First-principles data

* monoclinic HfO2(010) between TiN(001) electrodes with 3.7 more O per nm², O atom (bonded to 2 Hf at 2.08 to 2.14 Å and 1 Ti at 2.08 Å; 2.5 Å from the defect's centre; 2.0 Å into the monoclinic HfO2(010) from the electrode's outer plane) at an O vacancy (2.0 Å into the monoclinic HfO2(010) from the electrode's outer plane) in a stack: LAK ΔSCF on r²SCAN geometries (remark: atoms' shifts narrowly missed their lab check; one small model of the interface; a lower structure may be missing) EB(O 1s, with defect) − EB(O 1s, same atom without defect) 0.11 eV
* 2H-MoSe2, chromium incorporated on the molybdenum sublattice: HSE06 closest chromium–selenium distance, charge state 0 2.47 Å, chromium displacement from the lattice site in the 0 charge state 0.01 Å, closest chromium–selenium distance, charge state -1 2.46 Å, chromium displacement from the lattice site in the -1 charge state 0.11 Å